DFT results

amorphous InGaZnO₄ quenched at 3 K/ps, O atom (bonded to 2 In and 2 Zn at 1.98 to 2.16 Å), melt-quench model no. 8, without defects by r2SCAN with semicore states (remark: such values missed their lab check; a learned potential made the glass) -> oxygen-17 quadrupolar coupling C_Q -2.56 MHz
a-InGaZnO (In:Ga:Zn = 2:1:1), O atom (bonded to 1 In, 2 Ga and 1 Zn; 2.55 Å from the defect) at an O vacancy holding two H (charge +2; as one H on metal and a hydroxyl; the missing O was bonded to 2 Ga and 1 Zn; nearest metals Ga at 1.8 Å, Ga at 1.9 Å, Zn at 2.1 Å, Ga at 2.5 Å and Ga at 3.7 Å) by r2SCAN (remark: such values missed their lab check; a learned potential made the glass; the sign means little, as η is near 1) -> oxygen-17 quadrupolar coupling C_Q 3.80 MHz, asymmetry ηQ of the quadrupole coupling tensor 0.94
a-InGaZnO (In:Ga:Zn = 1:3:2), O atom (bonded to 1 In and 2 Ga; 2.73 Å from the defect) at an O vacancy holding two H (charge +2; as one H on metal and a hydroxyl; the missing O was bonded to 2 In, 1 Ga and 1 Zn; nearest metals Ga at 1.7 Å, In at 2.2 Å, Zn at 2.6 Å, In at 2.7 Å and Ga at 3.7 Å) by r2SCAN (remark: such values missed their lab check; a learned potential made the glass) -> oxygen-17 quadrupolar coupling C_Q 3.89 MHz, asymmetry ηQ of the quadrupole coupling tensor 0.59